DFT results

At the r2SCAN+U level, SrCo2(HAsO4)(AsO4)(OH)·H2O in No. 14 shows an electrons per atom (filled shells, Co 3d) of 7.2, a band centre from the valence band top (filled shells, Co 3d) of -2.25 eV, an electrons per atom (filled shells, H 1s) of 0.3, a band centre from the valence band top (filled shells, H 1s) of -7.43 eV, an electrons per atom (filled shells, As 4s) of 0.5 and a band centre from the valence band top (filled shells, As 4s) of -9.30 eV.